Calculated properties

Task: estimate the r²SCAN result for a neutral Sc vacancy defect (VSc) (site 1 of 4) in Sc₉HfAl₂ (P4/mmm) (24 atoms per supercell).
Answer: average DOS within approximately ±0.4 eV of the Fermi level 1.255 states/eV per atom

Q: What does r²SCAN+rVV10 give for a neutral Au vacancy defect (VAu) (site 2 of 3) in Pd₂Au₅Ag (Pbam) (32 atoms per supercell)?
A: The average DOS within approximately ±0.4 eV of the Fermi level is 0.350 states/eV per atom.

Q: What does AM05 give for Zr₂Ni₂GeSb (Fdd2)?
A: The average DOS within approximately ±0.4 eV of the Fermi level is 0.410 states/eV per atom.

Q: What does HISS give for a neutral Ge vacancy defect (VGe) in ordered TiSi₀.₇₅Ge₀.₂₅ (P2/m) (32 atoms per supercell)?
A: The average DOS within approximately ±0.4 eV of the Fermi level is 0.400 states/eV per atom.

Q: What does rVV10+SOC give for MgLa₂Si₂ (P4/mbm)?
A: The average DOS within approximately ±0.4 eV of the Fermi level is 0.437 states/eV per atom.

Task: estimate the GAM result for substitutional Pb on the Sn site (PbSn) in Ti₅Sn₃ (P6₃/mcm) (1-in-12 replacement).
Answer: average DOS within approximately ±0.4 eV of the Fermi level 0.953 states/eV per atom

Task: estimate the GGA-PBEsol result for substitutional Sb on the Pd site (SbPd) in TiPdGe (P6̄2m) (16.7% Sb substitution).
Answer: average DOS within approximately ±0.4 eV of the Fermi level 0.721 states/eV per atom

Q: What does r²SCAN give for F substituting for O in BaRuO3 (P63mc) (16.7% F)?
A: The average DOS within approximately ±0.4 eV of the Fermi level is 0.491 states/eV per atom.